DFT results

When zinc-blende Ge0.5Si0.5 is calculated with a calculation of effective masses (r²SCAN on HSE06's structure, without spin-orbit coupling), the holes' distance to the next band at their edge is 0.00 eV.
When Ag5GaSn in C2/c is calculated with DFT-r2SCAN, the formation energy is 0.03 eV/atom.
When TlIn5S6 in P21/m is calculated with DFT-r2SCAN, the formation energy is -0.71 eV/atom.
We ran r²SCAN with independent particles and HSE06's gap, at long wavelengths on Cu2MoO5 in C2/m and found that its long-wave birefringence by independent particles is 0.076 and its long-wave refractive index by independent particles is 2.14.
We ran DFT-r2SCAN on CrTe4TiV in Cm and found that its largest atomic moment is 3.55 μB, its magnetisation is 0.47 T, its size of the spin polarisation at Fermi level is 100 % and its lead of parallel spins over the best other order is 22 meV per magnetic atom.
We ran r²SCAN+rVV10 on GaPrTe2(012) surface in P2_1/m and found that its surface energy is 0.61 J/m2.
When Ga5Pt3Y2 in Cmc2_1 is calculated with DFT-r2SCAN, the density is 10.29 g/cm³, the energy above competing phases is 3 meV/atom, the cohesive energy is 4.92 eV/atom and the states at Fermi level is 0.40 per eV per atom.
When Sb2Si2Zr5 in Cmce is calculated with G0W0@r²SCAN, the lifetime of electrons at 2 eV by G0W0 is 6.3 fs, the inelastic mean free path of electrons at 2 eV by G0W0 is 2.0 nm, the inelastic mean free path of electrons at 5 eV by G0W0 is 0.3 nm, the lifetime of holes at 2 eV by G0W0 is 7.6 fs and the inelastic mean free path of holes at 2 eV by G0W0 is 1.2 nm.
When A15 Mo3Si in Pm-3n is calculated with linear response in r²SCAN, the electron-phonon coupling λ is 0.43.
We ran DFT-r2SCAN on Ag2CdGeTe4(101) surface in I-4 (differently terminated) and found that its surface energy is 0.30 J/m2.
When GeSc2Te4 in C2/m (temperature: 300) is calculated with DFT-r2SCAN, the lattice thermal conductivity in its best direction at 300 K by the Boltzmann equation in r2SCAN is 1.27 W/(m K), the mean lattice thermal conductivity with one isotope of each element at 300 K by the Boltzmann equation in r2SCAN is 0.97 W/(m K), the share of the heat-carrying phonons' scattering that is by four-phonon collisions at 300 K by the Boltzmann equation in r2SCAN is 20.2 %, the free path beyond which half of the heat is carried at 300 K by the Boltzmann equation in r2SCAN is 10.7 nm, the lattice thermal conductivity along a at 300 K by the Boltzmann equation in r2SCAN is 0.70 W/(m K) and the lattice thermal conductivity along b at 300 K by the Boltzmann equation in r2SCAN is 1.27 W/(m K).
When the (11-3) surface of Ti2TaC in C2/m is calculated with DFT-r2SCAN, the work function is 3.80 eV.